FMoSe2 (R-3m, rhombohedral) was studied in BLYP (remark: doubtful: the cell's symmetry or starting geometry may have kept it from a lower structure), where its density of states within about 0.4 eV of the Fermi level equals 0.560 states/eV per atom.

Within HISS, AlAuCuSc4Zn (R3m, rhombohedral) ((1+1) SL) is found to have a volume of 19 Å³ per atom.

Y8ON (P-1) (2 + 2 superlattice) was studied in PBEsol, where its formation energy equals -0.8 eV per atom.

Within PET-OMat-S (machine-learned potential), IrRhTaZn (I-4m2, tetragonal) is found to have an elastic constant C44 of 113.5 GPa, a Poisson's ratio (Hill average) of 0.333, a longitudinal speed of sound in a polycrystal of 4.791 km/s, a transverse speed of sound in a polycrystal of 2.399 km/s and an elastic Debye temperature of 324.8 K.

Within r2SCAN, Al (Cmcm) is found to have a density of 2.608 g/cm³, a mean distance to the nearest neighbour of 2.745 Å, a lattice constant a of 2.800 Å, a lattice constant b of 8.585 Å, a lattice constant c of 2.859 Å and a mean distance from Al to its 8 nearest neighbours of 2.783 Å. When Al (Fm-3m) is measured, the density is 2.7 g/cm³ (cast).

Within r2SCAN, GeSiTaV2Zr (Pm, monoclinic) ((2+2) SL) is found to have a density of 8.395 g/cm³, a mean distance to the nearest neighbour of 2.576 Å, a lattice constant a of 7.154 Å, a lattice constant b of 3.619 Å, a lattice constant c of 7.255 Å and a β of the conventional cell of 90.08 °.

Within PET-MAD-S 1.6 (machine-learned potential), Cd2HgSe2Te (Imm2, orthorhombic) is found to have a shear modulus (Hill average) of 14.82 GPa, a Young's modulus (Hill average) of 39.96 GPa, a Poisson's ratio (Hill average) of 0.348, a longitudinal speed of sound in a polycrystal of 3.173 km/s, a transverse speed of sound in a polycrystal of 1.531 km/s and an elastic Debye temperature of 162.9 K.

Mg2Cd2CoCu3 (P4/mmm) (2 + 2 superlattice) was studied in PBEsol (remark: doubtful: differences from other cells or methods may come from unequal k-meshes, smearings or other settings), where its magnetic moment equals 0.1 μB per atom.